Relaxed structures from a DFT study of these cases, among others:
- tricarbonyl(trimethylenemethane)ruthenium adsorbed on a full inhibitor layer of butylphosphonic acid (bound by BuPO3H2 → PC4H10O3* + H*; 2.8 per nm²) on wurtzite CoO(0001) with 5.7 bridging OH per nm² (a model of cobalt's native oxide)
- the reaction O-H* + Ru(tmm)(CO)3 → O-Ru(CO)3(tmm·H)* (Ru(tmm)(CO)3 = tricarbonyl(trimethylenemethane)ruthenium) at a full inhibitor layer of butylphosphonic acid (bound by BuPO3H2 → PC4H10O3* + H*; 2.8 per nm²) on wurtzite CoO(0001) with 5.7 bridging OH per nm² (a model of cobalt's native oxide)
- the reaction [C4H10O3P]* + Ru(tmm)(CO)3 → [C4H10O3P]Ru(tmm)(CO)2* + CO (Ru(tmm)(CO)3 = tricarbonyl(trimethylenemethane)ruthenium) at a full inhibitor layer of butylphosphonic acid (bound by BuPO3H2 → PC4H10O3* + H*; 2.8 per nm²) on wurtzite CoO(0001) with 5.7 bridging OH per nm² (a model of cobalt's native oxide)
- the reaction Ru(tmm)(CO)3 → Ru(tmm)(CO)2* + CO (Ru(tmm)(CO)3 = tricarbonyl(trimethylenemethane)ruthenium) at a full inhibitor layer of butylphosphonic acid (bound by BuPO3H2 → PC4H10O3* + H*; 2.8 per nm²) on wurtzite CoO(0001) with 5.7 bridging OH per nm² (a model of cobalt's native oxide)
- the reaction Ru(tmm)(CO)3 → C7H5O3Ru* + H* (by C-H scission, and then H2O leaves to the gas; Ru(tmm)(CO)3 = tricarbonyl(trimethylenemethane)ruthenium) at a full inhibitor layer of butylphosphonic acid (bound by BuPO3H2 → PC4H10O3* + H*; 2.8 per nm²) on wurtzite CoO(0001) with 5.7 bridging OH per nm² (a model of cobalt's native oxide)
- tricarbonyl(trimethylenemethane)ruthenium adsorbed on a full inhibitor layer of butylphosphonic acid (bound by BuPO3H2 → PC4H10O3* + H*; 2.8 per nm²), less one molecule per cell, on wurtzite CoO(0001) with 5.7 bridging OH per nm² (a model of cobalt's native oxide)
- the reaction O-H* + Ru(tmm)(CO)3 → O-Ru(CO)3(tmm·H)* (Ru(tmm)(CO)3 = tricarbonyl(trimethylenemethane)ruthenium) at a full inhibitor layer of butylphosphonic acid (bound by BuPO3H2 → PC4H10O3* + H*; 2.8 per nm²), less one molecule per cell, on wurtzite CoO(0001) with 5.7 bridging OH per nm² (a model of cobalt's native oxide)
- the reaction Ru(tmm)(CO)3 → Ru(tmm)(CO)2* + CO (Ru(tmm)(CO)3 = tricarbonyl(trimethylenemethane)ruthenium) at a full inhibitor layer of butylphosphonic acid (bound by BuPO3H2 → PC4H10O3* + H*; 2.8 per nm²), less one molecule per cell, on wurtzite CoO(0001) with 5.7 bridging OH per nm² (a model of cobalt's native oxide)

They can include metastable forms and reference structures, such as a clean host or a free molecule. Learned potentials proposed many of the starting structures, and made any amorphous part.

A slab (C19Co48H55O68P3Ru), relaxed in r2SCAN+rVV10 with the first 40 atoms held:
194
Lattice="12.7368 0 0 -6.3684 11.0304 0 0 0 27.5" pbc="T T F"
H 1.754 0.906 6
H 8.122 0.905 6.001
H 0.161 3.662 6
H 6.529 3.664 6.001
H -1.429 6.42 6.001
H 4.937 6.42 6
H -3.023 9.176 6.001
H 3.343 9.177 6.001
O 1.616 0.841 6.953
O 7.983 0.842 6.953
O 4.662 0.851 7.036
O 11.029 0.853 7.035
O 0.023 3.599 6.952
O 3.07 3.609 7.035
O 6.391 3.6 6.953
O 9.437 3.61 7.036
O -1.568 6.356 6.953
O 1.477 6.366 7.035
O 4.799 6.357 6.953
O 7.845 6.368 7.035
O -3.161 9.113 6.953
O -0.115 9.124 7.035
O 3.206 9.114 6.953
O 6.253 9.125 7.036
Co -0.131 1.685 7.573
Co 6.237 1.686 7.574
Co -1.722 4.443 7.574
Co 4.645 4.444 7.574
Co -3.314 7.199 7.574
Co 3.053 7.201 7.574
Co -4.906 9.958 7.574
Co 1.461 9.959 7.574
Co 3.227 1.888 7.74
Co 9.595 1.89 7.74
Co 1.635 4.645 7.739
Co 8.002 4.647 7.74
Co 0.044 7.403 7.741
Co 6.411 7.405 7.739
Co -1.549 10.16 7.74
Co 4.818 10.162 7.739
O -0.041 1.86 9.531
O 6.362 1.85 9.52
O -1.65 4.594 9.534
O 4.715 4.581 9.546
O -3.207 7.356 9.52
O 3.108 7.35 9.548
O -4.794 10.131 9.526
O 1.574 10.1 9.554
O 9.491 1.847 9.668
O 3.113 1.856 9.677
O 1.516 4.591 9.684
O 7.929 4.554 9.678
O -0.031 7.309 9.681
O 6.276 7.324 9.662
O -1.596 10.066 9.675
O 4.694 10.077 9.68
Co 1.503 0.919 10.243
Co 4.758 0.93 10.161
Co 11.108 0.935 10.225
Co 6.296 3.666 10.239
Co 7.931 6.433 10.19
Co -3.239 9.172 10.212
Co 6.35 9.198 10.203
Co 7.907 0.899 10.259
Co -0.101 3.682 10.3
Co 3.119 3.713 10.325
Co -1.651 6.404 10.264
Co 4.655 6.406 10.251
Co 3.104 9.136 10.318
Co 0.016 9.15 10.31
Co 9.551 3.683 10.36
Co 1.562 6.424 10.382
O 4.727 0.925 12.093
O 7.888 6.451 12.123
O 6.387 9.201 12.149
O 1.541 0.883 12.214
O 7.94 0.907 12.213
O 11.046 0.91 12.16
O -0.122 3.644 12.225
O 6.3 3.641 12.204
O -1.666 6.419 12.196
O 4.697 6.384 12.203
O -3.193 9.166 12.172
O 3.06 3.716 12.291
O 9.524 3.683 12.296
O 1.592 6.448 12.31
O 0.01 9.127 12.264
O 3.19 9.083 12.32
Co 6.313 7.351 12.736
Co -1.596 10.114 12.725
Co -0.065 1.83 12.769
Co 3.141 1.84 12.765
Co 6.316 1.811 12.797
Co 4.711 4.56 12.831
Co -3.233 7.33 12.77
Co -4.762 10.09 12.825
Co 1.604 10.09 12.807
Co 4.775 10.106 12.754
Co 7.875 4.62 12.864
Co 9.534 1.835 13.018
Co -1.691 4.628 13.132
Co 1.455 4.59 13.099
Co -0.072 7.296 13.058
Co 3.161 7.26 13.103
O -0.102 5.482 14.081
O 8.138 2.9 14.375
O 5.683 7.744 14.619
O 3.48 1.659 14.721
O 7.586 5.516 14.697
O 5.397 10.337 14.696
O -1.702 10.437 14.684
O 6.017 1.508 14.795
O -0.264 1.73 14.759
O 5.149 4.612 14.828
O -3.345 7.288 14.81
H 4.794 7.333 14.827
H 5.543 8.704 14.795
O -4.614 9.742 14.823
O 1.487 10.597 14.775
H 7.139 0.243 14.86
O 10.018 1.107 14.906
H 8.806 3.393 14.898
H 6.077 4.956 14.943
O -0.727 8 14.93
H 8.682 0.076 14.976
H 7.434 2.548 14.953
H 2.437 2.946 15.042
O 1.677 3.568 14.955
O -2.753 4.814 14.971
H -0.108 5.552 15.04
H -1.637 7.644 15.044
H -4.228 8.858 15.017
H -0.87 8.971 14.992
H 0.891 2.995 15.09
H 2.627 5.671 15.057
C 2.95 6.721 15.067
P 4.677 0.846 15.219
H -5.521 9.778 15.168
P 11.452 0.713 15.277
H 4.579 5.239 15.31
P 8.945 5.887 15.313
H 3.274 9.247 15.85
C 2.13 7.423 16.01
C 2.614 8.682 16.497
H -1.032 3.467 16.64
H 1.183 5.623 16.771
C 4.625 0.755 17.006
C 1.441 6.651 17.003
C 11.602 0.567 17.063
H 7.209 4.425 17.091
C 8.735 5.954 17.094
H -0.425 10.077 17.138
H 2.006 9.262 17.179
H 3.693 0.236 17.256
H -0.089 0.313 17.269
H 8.095 6.807 17.324
H 4.639 10.723 17.347
H 6.743 0.589 17.378
H 4.545 1.772 17.395
H 8.823 3.829 17.439
Ru 3.605 6.933 17.421
C 5.343 7.731 17.425
H -3.023 6.148 17.545
O 6.319 8.33 17.525
C 5.828 0.03 17.609
H 0.305 2.813 17.573
C -0.763 3.058 17.62
C 8.132 4.657 17.637
H 10.109 1.979 17.704
H 0.794 7.163 17.707
C 4.033 5.107 17.824
C 11.173 1.785 17.882
O 4.249 4.021 18.126
H -0.479 5.035 18.488
C -1.002 4.101 18.702
H -2.066 4.328 18.795
H 11.262 1.521 18.942
H 6.488 3.002 19.099
C 7.818 4.708 19.127
C -0.653 10.885 19.119
C 3.265 7.436 19.211
H 7.041 5.462 19.303
H 0.655 9.164 19.284
H -1.565 10.322 19.348
H 8.152 2.607 19.537
H 1.479 10.711 19.482
H 5.597 0.835 19.59
C 7.362 3.354 19.652
H -0.659 3.743 19.676
H 8.701 5.046 19.68
C 0.556 10.169 19.704
O 3.033 7.737 20.292
H 7.093 3.396 20.709
H 0.484 10.065 20.788

A slab (C19Co48H55O68P3Ru), relaxed in r2SCAN+rVV10 with the first 40 atoms held:
194
Lattice="12.7368 0 0 -6.3684 11.0304 0 0 0 27.5" pbc="T T F"
H 1.754 0.906 6
H 8.122 0.905 6.001
H 0.161 3.662 6
H 6.529 3.664 6.001
H -1.429 6.42 6.001
H 4.937 6.42 6
H -3.023 9.176 6.001
H 3.343 9.177 6.001
O 1.616 0.841 6.953
O 7.983 0.842 6.953
O 4.662 0.851 7.036
O 11.029 0.853 7.035
O 0.023 3.599 6.952
O 3.07 3.609 7.035
O 6.391 3.6 6.953
O 9.437 3.61 7.036
O -1.568 6.356 6.953
O 1.477 6.366 7.035
O 4.799 6.357 6.953
O 7.845 6.368 7.035
O -3.161 9.113 6.953
O -0.115 9.124 7.035
O 3.206 9.114 6.953
O 6.253 9.125 7.036
Co -0.131 1.685 7.573
Co 6.237 1.686 7.574
Co -1.722 4.443 7.574
Co 4.645 4.444 7.574
Co -3.314 7.199 7.574
Co 3.053 7.201 7.574
Co -4.906 9.958 7.574
Co 1.461 9.959 7.574
Co 3.227 1.888 7.74
Co 9.595 1.89 7.74
Co 1.635 4.645 7.739
Co 8.002 4.647 7.74
Co 0.044 7.403 7.741
Co 6.411 7.405 7.739
Co -1.549 10.16 7.74
Co 4.818 10.162 7.739
O 6.36 1.847 9.521
O -0.04 1.855 9.531
O -1.65 4.589 9.533
O 4.717 4.577 9.546
O -3.212 7.35 9.521
O 3.111 7.347 9.547
O -4.795 10.128 9.527
O 1.576 10.095 9.554
O 9.493 1.843 9.668
O 3.112 1.852 9.678
O 1.517 4.588 9.684
O 7.928 4.551 9.678
O -0.032 7.306 9.679
O 6.28 7.318 9.664
O -1.599 10.062 9.674
O 4.697 10.072 9.68
Co 1.503 0.915 10.248
Co 4.757 0.926 10.161
Co 11.111 0.93 10.224
Co 6.297 3.663 10.243
Co 7.93 6.426 10.201
Co -3.241 9.167 10.212
Co 6.352 9.193 10.206
Co 7.906 0.895 10.255
Co -0.099 3.676 10.298
Co 3.12 3.71 10.323
Co -1.653 6.4 10.259
Co 4.657 6.403 10.251
Co 0.015 9.147 10.306
Co 3.106 9.133 10.318
Co 9.549 3.68 10.359
Co 1.562 6.422 10.378
O 4.725 0.921 12.093
O 7.885 6.439 12.137
O 1.537 0.881 12.22
O 7.937 0.899 12.209
O 11.055 0.905 12.159
O -0.118 3.636 12.223
O 6.301 3.639 12.208
O -1.669 6.416 12.19
O 4.696 6.381 12.203
O -3.194 9.161 12.172
O 6.39 9.194 12.151
O 3.064 3.713 12.289
O 9.52 3.676 12.293
O 1.592 6.448 12.305
O 0.006 9.124 12.259
O 3.193 9.083 12.32
Co 6.311 7.345 12.741
Co -1.599 10.11 12.725
Co -0.065 1.828 12.787
Co 3.14 1.837 12.765
Co 6.315 1.806 12.794
Co 4.713 4.558 12.834
Co -3.234 7.325 12.771
Co -4.761 10.086 12.827
Co 1.601 10.083 12.803
Co 4.78 10.102 12.756
Co 7.874 4.613 12.886
Co 9.533 1.827 13.003
Co -1.69 4.621 13.121
Co 1.458 4.588 13.092
Co -0.074 7.292 13.05
Co 3.16 7.259 13.1
O -0.102 5.48 14.072
O 8.136 2.896 14.374
O 5.672 7.739 14.62
O 3.473 1.655 14.723
O 7.594 5.509 14.736
O 5.411 10.335 14.699
O -1.703 10.436 14.684
O 6.012 1.509 14.791
O -0.279 1.735 14.782
O 5.143 4.614 14.833
O -3.336 7.281 14.81
H 4.779 7.331 14.822
H 5.539 8.699 14.799
O -4.611 9.737 14.825
O 1.474 10.585 14.772
H 7.13 0.235 14.854
O 10.008 1.084 14.879
H 8.81 3.385 14.894
O 1.679 3.57 14.945
O -2.743 4.804 14.945
O -0.724 7.999 14.922
H 8.671 0.063 14.967
H 7.428 2.553 14.954
H 2.436 2.946 15.039
H 6.07 4.953 14.96
H -0.116 5.548 15.03
H 2.6 5.681 15.049
H -1.636 7.648 15.035
H -4.227 8.852 15.02
H -0.86 8.969 14.988
H 0.89 3.004 15.089
C 2.94 6.725 15.065
P 4.674 0.845 15.218
H -5.52 9.777 15.166
P 11.438 0.705 15.279
H 4.569 5.239 15.312
P 8.966 5.879 15.319
H 3.298 9.245 15.851
C 2.126 7.44 16.004
C 2.63 8.688 16.496
H -1.003 3.409 16.658
H 1.142 5.657 16.75
C 4.628 0.759 17.006
C 1.42 6.677 16.992
C 11.525 0.561 17.07
C 8.837 5.929 17.109
H 7.198 4.534 17.247
H 2.029 9.275 17.178
H -0.435 10.072 17.154
H 3.697 0.243 17.263
H -0.173 0.342 17.334
H 6.751 0.581 17.349
H 8.785 3.785 17.308
H 4.578 10.697 17.324
H 4.552 1.778 17.39
H 8.252 6.806 17.394
Ru 3.589 6.918 17.415
C 5.35 7.669 17.424
H 9.949 1.935 17.538
H 1.069 2.263 17.472
H -2.888 6.066 17.505
O 6.345 8.233 17.527
C 5.834 0.036 17.606
C -0.951 3.059 17.695
C 8.208 4.649 17.659
H 0.779 7.195 17.697
C 10.985 1.765 17.847
C 3.989 5.086 17.821
C 0.502 2.918 18.138
H 1.012 3.883 18.146
O 4.197 4 18.127
H -1.442 3.829 18.299
H 10.954 1.494 18.908
H 0.564 2.504 19.148
C -0.624 10.927 19.121
C 8.135 4.61 19.179
C 3.258 7.426 19.205
H 6.51 3.184 19.293
H 0.655 9.186 19.304
H 8.112 2.449 19.357
H -1.542 10.388 19.378
H 7.547 5.464 19.534
H 1.511 10.72 19.452
H 5.653 0.89 19.57
H 9.142 4.736 19.594
C 7.522 3.31 19.683
C 0.581 10.201 19.702
O 3.029 7.731 20.286
H 7.467 3.282 20.773
H 0.526 10.124 20.789

A slab (C12Co48H49O65P3), relaxed in r2SCAN+rVV10 with the first 40 atoms held:
177
Lattice="12.7368 0 0 -6.3684 11.0304 0 0 0 27.5" pbc="T T F"
H 1.754 0.906 6
H 8.122 0.905 6.001
H 0.161 3.662 6
H 6.529 3.664 6.001
H -1.429 6.42 6.001
H 4.937 6.42 6
H -3.023 9.176 6.001
H 3.343 9.177 6.001
O 1.616 0.841 6.953
O 7.983 0.842 6.953
O 4.662 0.851 7.036
O 11.029 0.853 7.035
O 0.023 3.599 6.952
O 3.07 3.609 7.035
O 6.391 3.6 6.953
O 9.437 3.61 7.036
O -1.568 6.356 6.953
O 1.477 6.366 7.035
O 4.799 6.357 6.953
O 7.845 6.368 7.035
O -3.161 9.113 6.953
O -0.115 9.124 7.035
O 3.206 9.114 6.953
O 6.253 9.125 7.036
Co -0.131 1.685 7.573
Co 6.237 1.686 7.574
Co -1.722 4.443 7.574
Co 4.645 4.444 7.574
Co -3.314 7.199 7.574
Co 3.053 7.201 7.574
Co -4.906 9.958 7.574
Co 1.461 9.959 7.574
Co 3.227 1.888 7.74
Co 9.595 1.89 7.74
Co 1.635 4.645 7.739
Co 8.002 4.647 7.74
Co 0.044 7.403 7.741
Co 6.411 7.405 7.739
Co -1.549 10.16 7.74
Co 4.818 10.162 7.739
O -0.02 1.85 9.513
O 6.363 1.856 9.534
O 4.763 4.517 9.535
O -1.628 4.612 9.527
O -3.271 7.349 9.528
O 3.087 7.348 9.541
O -4.828 10.121 9.534
O 1.536 10.111 9.55
O 3.133 1.843 9.681
O 9.503 1.847 9.675
O 1.581 4.637 9.687
O 7.937 4.568 9.695
O -0.009 7.313 9.698
O 6.286 7.345 9.657
O -1.611 10.059 9.678
O 4.713 10.07 9.672
Co 4.668 6.377 10.129
Co 1.519 0.909 10.243
Co 4.769 0.919 10.188
Co 11.133 0.923 10.21
Co -0.038 3.688 10.205
Co -1.674 6.447 10.208
Co -3.265 9.174 10.211
Co 7.906 0.903 10.255
Co 3.153 3.702 10.34
Co 6.334 3.651 10.312
Co 9.564 3.692 10.326
Co 7.888 6.433 10.279
Co -0.005 9.153 10.344
Co 3.092 9.159 10.252
Co 6.338 9.193 10.287
Co 1.571 6.441 10.462
O 4.682 6.228 12.037
O 4.775 0.914 12.13
O 11.098 0.885 12.133
O 0.007 3.622 12.117
O -1.77 6.495 12.145
O 1.566 0.89 12.211
O 7.971 0.898 12.22
O 7.726 6.419 12.219
O 3.147 9.144 12.225
O -3.238 9.181 12.164
O 6.34 9.154 12.236
O 6.428 3.626 12.306
O 3.07 3.693 12.293
O 9.585 3.674 12.296
O -0.033 9.122 12.305
O 1.593 6.471 12.433
Co -0.038 1.828 12.763
Co 3.169 1.825 12.772
Co 6.376 1.782 12.849
Co 4.752 4.471 12.823
Co -1.546 4.659 12.781
Co -3.377 7.34 12.776
Co 6.129 7.308 12.848
Co -4.82 10.093 12.841
Co -1.638 10.1 12.758
Co 1.574 10.077 12.832
Co 4.735 10.09 12.844
Co 9.572 1.833 12.898
Co 8.008 4.627 12.949
Co 3.271 7.308 12.882
Co -0.156 7.267 13.103
Co 1.481 4.585 13.154
O -0.251 5.37 14.063
O 4.734 7.526 14.273
O -3.961 7.432 14.648
O -0.433 1.81 14.692
O 3.605 1.771 14.725
O 6.115 1.315 14.797
O 9.803 1.356 14.816
O 4.746 4.886 14.788
O 8.589 4.917 14.8
H 4.764 8.307 14.844
O -4.544 9.928 14.832
O -1.883 10.43 14.752
O 1.661 10.413 14.834
O 5.035 10.443 14.761
H 8.768 0.042 14.947
O 1.628 3.563 14.937
H 4.787 5.864 14.898
O -0.719 7.924 14.949
H -4.453 8.938 14.942
H -0.527 5.396 14.988
H -3.609 10.207 14.958
H 0.88 10.98 15.015
H 0.845 2.987 15.075
H 2.415 2.997 15.074
H -1.079 8.823 15.057
P 4.708 0.85 15.247
P 11.215 0.865 15.235
H 5.447 4.442 15.363
H -1.341 7.284 15.426
P 9.039 6.195 15.562
H 6.561 2.748 15.725
H 7.424 4.032 15.742
O -2.268 6.148 16.027
O 6.604 3.641 16.118
H 6.887 6.356 16.489
C 7.886 6.38 16.936
C 4.662 0.849 17.034
C 11.338 0.91 17.024
H -4.646 8.526 17.106
H -5.905 10.841 17.067
H 0.653 1.546 17.152
H -0.554 10.06 17.199
H 3.677 0.466 17.321
H 10.678 0.132 17.422
H 4.708 1.894 17.356
H 10.942 1.875 17.354
H 5.611 8.867 17.407
H 6.743 0.496 17.468
C 0.038 0.715 17.514
H 7.965 5.494 17.573
H 5.214 7.164 17.637
C 5.779 0.016 17.67
C 8.066 7.65 17.765
C 5.574 8.061 18.146
H -3.702 7.612 18.272
C 6.943 7.845 18.785
H 4.826 8.326 18.895
C 0.138 0.638 19.032
H -4.308 10.67 19.067
H 2.16 1.395 19.205
C -0.766 10.874 19.177
H 7.187 8.705 19.415
H -1.711 10.355 19.369
H 5.923 10.813 19.389
C 1.58 0.519 19.504
H -0.323 1.529 19.473
H 6.906 6.977 19.453
H 0.025 10.213 19.542
H 6.557 1.707 19.742
H 4.798 1.802 19.692
C 5.638 1.155 19.952
H 1.648 0.429 20.59
H 5.59 0.977 21.027

A slab (C19Co48H55O68P3Ru), relaxed in r2SCAN+rVV10 with the first 40 atoms held:
194
Lattice="12.7368 0 0 -6.3684 11.0304 0 0 0 27.5" pbc="T T F"
H 1.754 0.906 6
H 8.122 0.905 6.001
H 0.161 3.662 6
H 6.529 3.664 6.001
H -1.429 6.42 6.001
H 4.937 6.42 6
H -3.023 9.176 6.001
H 3.343 9.177 6.001
O 1.616 0.841 6.953
O 7.983 0.842 6.953
O 4.662 0.851 7.036
O 11.029 0.853 7.035
O 0.023 3.599 6.952
O 3.07 3.609 7.035
O 6.391 3.6 6.953
O 9.437 3.61 7.036
O -1.568 6.356 6.953
O 1.477 6.366 7.035
O 4.799 6.357 6.953
O 7.845 6.368 7.035
O -3.161 9.113 6.953
O -0.115 9.124 7.035
O 3.206 9.114 6.953
O 6.253 9.125 7.036
Co -0.131 1.685 7.573
Co 6.237 1.686 7.574
Co -1.722 4.443 7.574
Co 4.645 4.444 7.574
Co -3.314 7.199 7.574
Co 3.053 7.201 7.574
Co -4.906 9.958 7.574
Co 1.461 9.959 7.574
Co 3.227 1.888 7.74
Co 9.595 1.89 7.74
Co 1.635 4.645 7.739
Co 8.002 4.647 7.74
Co 0.044 7.403 7.741
Co 6.411 7.405 7.739
Co -1.549 10.16 7.74
Co 4.818 10.162 7.739
O -0.018 1.85 9.512
O 6.363 1.861 9.534
O 4.763 4.52 9.533
O -1.63 4.612 9.527
O -3.276 7.351 9.532
O 3.084 7.353 9.54
O -4.82 10.117 9.533
O 1.531 10.117 9.55
O 3.134 1.841 9.679
O 9.504 1.85 9.674
O 1.578 4.638 9.686
O 7.94 4.577 9.699
O -0.01 7.32 9.698
O 6.292 7.342 9.658
O -1.612 10.057 9.678
O 4.714 10.07 9.672
Co 4.666 6.381 10.121
Co 1.521 0.905 10.24
Co 4.771 0.916 10.187
Co 11.132 0.925 10.209
Co -0.04 3.687 10.203
Co -1.676 6.45 10.199
Co -3.261 9.174 10.227
Co 7.907 0.908 10.258
Co 3.152 3.702 10.332
Co 6.335 3.657 10.31
Co 9.563 3.693 10.33
Co 7.89 6.436 10.3
Co 3.087 9.164 10.25
Co 6.342 9.192 10.279
Co -0.008 9.16 10.353
Co 1.568 6.443 10.459
O 4.676 6.234 12.028
O 4.777 0.906 12.126
O 11.097 0.885 12.13
O 0.002 3.617 12.117
O -1.763 6.491 12.137
O 1.564 0.877 12.205
O 7.977 0.91 12.222
O 7.736 6.435 12.249
O 3.133 9.15 12.222
O -3.221 9.182 12.182
O 6.347 9.155 12.228
O 6.429 3.648 12.306
O 3.061 3.688 12.28
O 9.576 3.665 12.3
O -0.036 9.132 12.314
O 1.583 6.465 12.433
Co -0.034 1.819 12.764
Co 3.167 1.818 12.759
Co 6.374 1.796 12.829
Co 4.738 4.476 12.812
Co -1.553 4.648 12.766
Co -3.353 7.342 12.797
Co 6.119 7.315 12.842
Co -1.634 10.11 12.804
Co 1.57 10.092 12.844
Co 4.734 10.084 12.828
Co 9.581 1.827 12.917
Co 3.259 7.312 12.873
Co -4.813 10.085 12.85
Co 8.011 4.633 12.959
Co 1.471 4.581 13.147
Co -0.159 7.273 13.092
O -0.276 5.375 14.064
O 4.721 7.532 14.257
O -0.402 1.784 14.696
O 3.586 1.752 14.701
O -3.84 7.429 14.699
O 5.068 10.415 14.735
O 9.837 1.329 14.826
O 6.11 1.358 14.771
O 4.679 4.899 14.77
O 8.677 4.915 14.794
H 4.755 8.304 14.841
O -4.512 9.925 14.835
O -1.841 10.444 14.817
O 1.651 10.435 14.844
O 1.631 3.554 14.912
H 4.72 5.879 14.874
O -0.707 7.96 14.933
H 8.771 0.05 14.965
H -0.551 5.378 14.989
H -4.399 8.945 14.967
H -3.59 10.233 14.984
H 0.879 11.013 15.028
H 0.866 2.953 15.058
H 2.433 3.011 15.057
H -1.044 8.864 15.085
P 11.251 0.829 15.236
P 4.718 0.886 15.266
H 5.406 4.467 15.327
H -1.278 7.339 15.45
H 6.52 2.784 15.643
P 9.042 6.179 15.607
H 7.425 4.034 15.733
O 6.563 3.68 16.034
O -2.27 6.102 16.146
H 0.941 5.915 16.295
H 6.842 6.217 16.35
C 7.787 6.345 16.887
C 11.384 0.84 17.019
C 4.681 1.042 17.047
H -0.228 3.8 16.964
H 7.73 8.505 16.987
H -5.948 10.632 17.07
H 0.741 1.319 17.167
H 4.372 2.076 17.23
H 5.234 8.716 17.173
H 6.787 1.38 17.337
C 0.832 6.245 17.322
H 4.974 6.97 17.276
H 10.66 0.12 17.416
H 3.881 0.396 17.424
H 11.072 1.832 17.351
C 0.061 0.534 17.517
H 7.874 5.489 17.563
H 1.361 7.153 17.584
H -0.077 10.74 17.595
C 7.752 7.652 17.674
C 6.001 0.75 17.764
C 5.211 7.863 17.86
C -0.251 4.173 17.982
C 8.929 2.959 18.239
Ru -1.284 6.171 18.154
C 0.579 5.278 18.336
H -4.072 7.75 18.263
C -1.549 7.999 18.417
C 6.538 7.73 18.601
H 4.384 8.015 18.556
O -1.697 9.123 18.646
H -0.519 3.46 18.752
C 0.134 0.441 19.036
H 6.217 3.171 19.061
H -4.37 10.356 19.082
O 9.077 2.328 19.162
H 6.522 6.845 19.245
C 5.913 1.025 19.266
H 2.194 1.07 19.26
H 4.539 2.72 19.344
C -2.707 5.702 19.276
H 6.668 8.588 19.265
H 5.852 10.659 19.378
C 1.558 0.222 19.528
H -0.272 1.357 19.478
C 5.571 2.473 19.602
C 0.263 5.848 19.624
H 5.174 0.354 19.713
H 6.875 0.764 19.714
H 0.789 6.744 19.932
O 9.229 5.453 20.071
H -0.019 5.179 20.428
H 1.599 0.107 20.612
H 5.69 2.663 20.669
